First-principles data

Within PBEsol ΔSCF on r²SCAN+rVV10 geometries, a Ti atom (bonded to 4 Cl, and to O of the surface) of intact adsorbed TiCl4 on anatase TiO₂(001) hydroxylated to 4.7 terminal OH groups/nm² (θ = 0.78 nm⁻²) (remark: its lab check passed, but had no case like this; the real surface's full reconstruction is left out; a bond of the surface opens; less sure, as electrons probably drifted into a level that the hole pulls down; less sure for a transition metal in a compound) is found to have a core-level Ti 2p3/2 binding-energy shift (relative to the substrate's own line) of 0.12 eV.
Within HSE06 (partly with r²SCAN force constants) + T-matrix and Boltzmann transport, the Fe interstitial in 2H-AlN (orientation-averaged, net charge +3 e, 1 unpaired e⁻, free-carrier scattering not included) (remark: the same calculation in r2SCAN missed its lab check on dopants that give free carriers; the defect's scattering is probably a little low; leaves out scattering by the defect's spin or reorientation) is found to have a threshold defect concentration (lowering the lattice thermal conductivity at 300 K by 10%) of 5.8e+18 cm⁻³ and a threshold defect concentration (lowering the lattice thermal conductivity at 300 K by 50%) of 7.5e+19 cm⁻³.
Within optB88-vdW//rev-vdW-DF2, the elementary step Si₃H₈* → SiH₃SiHSiH₃* + H* on the Ni/Si-terminated NiSi(111) surface precovered by 1.3 iPr-amd nm⁻² (1.54 nm² cell, iPr-amd: N,N'-diisopropylacetamidinate) (remark: the same calculation in rev-vdW-DF2 missed its lab check on clean surfaces' barriers; an adsorbed state may be short-lived; a lower path, on which other bonds change too, may exist) is found to have a reverse activation barrier from the separately adsorbed products of 1.66 eV.
The reaction N2H4 → NHNH2* + H* (dissociative adsorption) on clean ZnO(101̄0) surface (wurtzite, B4) (1.34 nm² surface cell) was studied in r²SCAN+rVV10, where its Bader charge of the reacting Zn atom at the transition state equals 1.27 e, its Bader charge of the reacting O atom at the transition state equals -1.29 e, its Bader charge of the reacting N atom at the transition state equals -0.84 e and its Bader charge of the reacting H atom at the transition state equals 0.56 e.
Within HSE06 on r²SCAN geometries, an O atom (bonded to 2 In and 1 Zn at 1.98 to 2.27 Å) in amorphous In-Zn oxide (In:Zn = 2:1) (defect-free, quenched sample 3) (remark: such values missed their lab check; a learned potential made the glass) is found to have a quadrupole coupling C_Q of ¹⁷O of 2.12 MHz.
Within PBEsol, the band of the antisymmetric C-H stretch of CH3 bonded to N (the lower in wavenumber of 2 such; 7 modes per cell) at the reacting site before the step O-Mo(NMe2)3* → O-MoH(NMe2)2* + MeN=CH2 (earlier: Mo(NMe2)4 binds at O-H and loses NMe2 as HNMe2) on α-cristobalite SiO2(101) with 4.9 single silanols per nm² (1.6 nm² cell) (remark: not checked against measurements; rough, from few k-points) is found to have an infrared intensity (per cell, summed over both in-plane directions) of 120 km/mol.
Within r²SCAN ΔSCF on r²SCAN+rVV10 geometries, a C atom (bonded to F and 2 C, and to Hf of the surface) of intact adsorbed hexafluorobutadiene on pristine (001) facet of m-HfO₂ (θ = 0.95 nm⁻²) (remark: not checked against measurements; the surface is metastable, as it has a lower form; at best metastable, as a reacted form is lower; a bond of the surface opens) is found to have a core-level C 1s binding-energy shift (relative to C bonded to 2 C and F in gaseous C4F6) of -2.26 eV, an initial-state part of the C 1s shift (relative to C bonded to 2 C and F in gaseous C4F6) of -0.70 eV and a final-state (screening) part of the C 1s shift (relative to C bonded to 2 C and F in gaseous C4F6) of -1.56 eV.
Within r2SCAN, a free-standing (110) slab, 0.42 nm thick, of cubic PtAl₂ (space group #225) (thickness of 2 atomic planes) is found to have a relaxed interlayer spacing (layers 1 and 2 from the top) of 1.890 Å.
An isolated [110] wire in vacuum, 0.56 nm in diameter, of tetragonal Al₃Hf (space group #139) (tI8 D0₂₂ lattice, 8 atoms per period along the axis, as Al₆Hf₂) was studied in PBEsol on rescaled r²SCAN geometries (remark: not checked against measurements; partly reconstructed from the ideal cut), where its excess energy over the bulk crystal (0 K) equals 1.433 eV/atom and its excess energy per nominal surface area (0 K) equals 1.89 J/m².
Rh on Ga's site in beta-Ga2O3 (space group C2/m) (on the Ga site with 6 O neighbours at a mean 2.00 Å, net spin 1 μB at charge +1 and 0 μB at charge 0) was studied in HSE06 (remark: such energies were too low in their lab check), where its vertical emission energy if radiative (electron capture at charge +1) equals 1.92 eV and its vertical photoionization energy (electron release from charge 0) equals 3.44 eV.
Within HSE06, a Fe substitutional on Ga complexed with an As substitutional on N in wurtzite GaN (space group #186) (charge +2, spin 5/2, about Cs symmetry, nucleus: Ga with 4 N at 1.93 to 1.96 Å, 3.27 Å from the atom with the most spin, mean of 4 alike) (remark: a state with opposed spins is lower; not HSE06's ground state; the isotropic part lacks core polarization) is found to have a principal ⁶⁹Ga hyperfine value (smallest in size) of 6.62 MHz, a principal ⁶⁹Ga hyperfine value (middle in size) of 7.22 MHz and a principal ⁶⁹Ga hyperfine value (largest in size) of 10.7 MHz.
Si–Ge bond cleavage in Si(GeH₃)(OH)₂-GeH₃ (a cluster model of SiGe) by OH⁻ in aqueous solution (6 additional explicit water molecules, 1 M etchant, associative mechanism) was studied in r²SCAN-D4/SMD//B3LYP-D4 (remark: this method missed its lab check), where its Gibbs energy of the product complex relative to the separated reactants (25 °C) equals -111.6 kJ/mol.